* monoclinic HfO₂ (P2₁/c), Ru interstitial, charge +3, spin 1/2, about Ci symmetry, nucleus: Hf with 7 O at 2.03 to 2.22 Å, 3.0 Å from the atom with the most spin, mean of 2 alike: DFT-HSE06 (remark: hardly checked against measurements for such a metal; the isotropic part lacks core polarization) ¹⁷⁷Hf principal hyperfine coupling constant (smallest in magnitude) 6.44 MHz, ¹⁷⁷Hf A-tensor eigenvalue of intermediate magnitude 7.07 MHz, ¹⁷⁷Hf HFC principal value A_ii (greatest in magnitude) 7.91 MHz